DFT results

crystal & space group & system & functional & V/N [Å³ per atom] \\
\hline
Ag$_{3}$Cu$_{4}$O$_{8}$ & P-1 & - & r2SCAN & 12 \\
LiZnCo4Mo2N8 & P-42m & - & r2SCAN & 11 \\
NaHg$_{4}$SbTe$_{3}$ & P-43m & - & r²SCAN+rVV10 & 33 \\
CaCuMgVSe4 & P-1 & - & r2SCAN & 22 \\
Nd2Se3 & Pnma & no spin & r2SCAN & 27 \\
Nb2SiO7 & P-1 & - & r2SCAN & 13 \\
Co$_{6}$Ir$_{2}$B & P4$_{2}$/m & - & r2SCAN & 11 \\
monoclinic CuMgOF₂ & P2/m, #10 & - & r2SCAN & 11 \\
LaTa$_{2}$NbN$_{6}$ & C2/m & - & r2SCAN & 15 \\
Ba2GaO3 & P-1 & - & r2SCAN & 20 \\
Sr$_{2}$Ca$_{2}$Fe$_{6}$Ru$_{2}$GeSi$_{7}$ & P4mm & - & r2SCAN & 17 \\
Co$_{6}$Ag$_{3}$C & Fmmm & - & r2SCAN & 13 \\
Sr$_{8}$Co$_{3}$Ga$_{4}$CrAs$_{4}$O$_{12}$ & P-42m & - & r2SCAN & 15 \\
BaCoPtO$_{4}$ & P-1 & - & r²SCAN+U & 14 \\
CuFeO(OH)$_{2}$F & P-1 & - & r²SCAN+U+rVV10 & 9 \\
Rb$_{2}$PdCr$_{2}$Te$_{4}$ & Fmmm & - & r²SCAN+rVV10 & 32 \\